Computed values

- monoclinic NaZr2VF11 (C2/m), metal: Na: r2SCAN reduction limit V_red (vs. Na) 1.76 V, first-step Na uptake capacity 77 mAh/g, oxidative stability limit versus sodium 2.47 V, theoretical Na capacity of the first oxidation plateau 58 mAh/g